DFT results

HSE06 on r2SCAN geometries gives an O atom (bonded to 1 Ga and 2 Zn at 1.83 to 1.99 Å) in amorphous InGaZnO4 of low density (4.75 g/cm³) (defect-free, quenched sample 8) (remark: such values missed their lab check; a learned potential made the glass; the sign means little, as η is near 1) a ¹⁷O NMR quadrupolar coupling parameter C_Q of 5.12 MHz.